Simulation summary

PW6B95-D3(BJ)//ωB97X-D3(BJ) gives the gas-phase reaction BCl(OCH3)2 + CH3OH → B(OCH3)3 + HCl a heat of reaction ΔH at 298 K of -43.1 kJ mol⁻¹.